{"compound": "tetragonal Co1 In4", "space_group": "I4/mmm", "method": "MACE-MPA-0 (machine-learned potential)", "K_0 [GPa]": 55}